Si2C (disilicon carbide) (P2/m, #10), neutral interstitial carbon, supercell of 24 atoms, under silicon-rich conditions | GGA-PBEsol | defect formation enthalpy ΔHf: 1.49 eV
CSeTiZr (P-6m2, #187), neutral interstitial zirconium, pure-element reservoirs, 32-atom supercell | r²SCAN | defect formation enthalpy ΔHf: 8.60 eV
As4Rh6Sc (P-6m2, #187), neutral missing arsenic atom (6-fold site), pure-element reservoirs, 33-atom supercell | LDA (remark: doubtful: it includes the strain energy of another functional's geometry) | defect formation enthalpy ΔHf: 2.68 eV
Co2Mg3Y2 (Cmmm, #65), neutral yttrium on the cobalt site, pure-element reservoirs, 35-atom supercell | GAM (remark: doubtful: it includes the strain energy of another functional's geometry) | defect formation enthalpy ΔHf: 0.44 eV
Cd5S2Se2Te (P1, #1), neutral copper interstitial, pure-element reservoirs, 30-atom supercell | GGA-PBEsol | defect formation enthalpy ΔHf: 1.69 eV
Cs2Hg3Se4 (C2/m, #12), neutral missing cesium atom, pure-element reservoirs, 36-atom supercell | PBEsol+D3(BJ) (remark: doubtful: it includes the strain energy of another functional's geometry) | defect formation enthalpy ΔHf: 3.46 eV
HfTiGe (P4/nmm), neutral Ti-on-Hf antisite, 24-atom cell, from the pure elements | SCAN+rVV10 (remark: doubtful: it includes the strain energy of another functional's geometry) | defect formation enthalpy ΔHf: 0.40 eV
MgFe3C (Pm-3m), neutral Fe vacancy, 35-atom cell, from the pure elements | GGA-PBEsol | defect formation enthalpy ΔHf: 1.33 eV
CrIr6V (P-6m2, #187), neutral missing iridium atom (site 1 of 2), pure-element reservoirs, 24-atom supercell | MS-B86bl (remark: doubtful: it includes the strain energy of another functional's geometry) | defect formation enthalpy ΔHf: 3.11 eV
Ga8P6AsSb (Amm2), neutral Ga vacancy (next to 1 As, 2 P and 1 Sb), 32-atom cell, from the pure elements | HSE (remark: doubtful: it includes the strain energy of another functional's geometry) | defect formation enthalpy ΔHf: 3.38 eV
Co8MoNb3 (Cm, #8), neutral missing cobalt atom (site 2 of 6), pure-element reservoirs, 36-atom supercell | SevenNet-l3i5 (machine-learned potential) | defect formation enthalpy ΔHf: 1.40 eV
SiP (silicon phosphide) (P-3m1, #164), neutral missing phosphorus atom, supercell of 36 atoms, under phosphorus-rich conditions | r2SCAN+D3(BJ) | defect formation enthalpy ΔHf: 3.08 eV
CMo4N7Zr4 (Pm, #6), neutral missing molybdenum atom (site 1 of 4), pure-element reservoirs, 32-atom supercell | r²SCAN | defect formation enthalpy ΔHf: 0.11 eV
Cd5HgTe6 (R3), neutral Cd vacancy (site 1 of 3), 24-atom cell, from the pure elements | GGA-PBEsol (remark: doubtful) | defect formation enthalpy ΔHf: 2.46 eV
MgTl2SiTe4 (I-42m), neutral Te vacancy, 32-atom cell, from the pure elements | TM (remark: doubtful: it includes the strain energy of another functional's geometry) | defect formation enthalpy ΔHf: 2.09 eV
AsNa2Tl (P2_1/m, #11), neutral hydrogen interstitial, pure-element reservoirs, 32-atom supercell | MS0 (remark: doubtful: it includes the strain energy of another functional's geometry) | defect formation enthalpy ΔHf: 0.49 eV